Calculations on As₂AuBa₂Cu (112̄0) (P6̄m2) (t_film = 11.0 Å) with PET-MAD-S 1.6 (machine-learned potential) yield a surface energy of 0.68 J/m2.
Calculations on a neutral Co-on-Si antisite in Fe2Co5Si (Pbam) (32-atom cell) with HISS yield a density of states within about 0.4 eV of the Fermi level of 0.246 states/eV per atom, a spin polarisation near the Fermi level of -15.54 %, a net spin moment of the cell of 60.47 μB and a largest spin moment on one atom of 3.293 μB.
Calculations on a neutral V(Sb) center (4-fold site) in Mg₄RbSb₃ (P4/mmm) (32-atom supercell, referenced to the pure elements) with MACE-MPA-0 (machine-learned potential) yield a formation energy of 2.07 eV.
Calculations on a Se(S) center in F₅KN₂O₂S (P2₁/m) (on 1 of 4 sublattice sites) with evGW0@r2SCAN yield a calculated widest gap near the Fermi level of 6.564 eV and a calculated gap between filled and empty levels of 6.564 eV.
Calculations on Au12InSi (R-3) with PBEsol+SOC yield a formation energy of 0.00 eV/atom.
Calculations on FeGe₂Nb (P4/nmm) with r²SCAN (remark: without LO-TO splitting) yield a highest zone-center phonon of 271 cm-1.
With PBEsol, we obtain for Ti3GeC (Cmcm) a bulk modulus of 169 GPa.
Calculations on a neutral V(Ag) center (site 1 of 4) in Ag₈SnSr₃ (Cm) (36-atom supercell) with PBEsol yield a density of states within about 0.4 eV of the Fermi level of 0.414 states/eV per atom.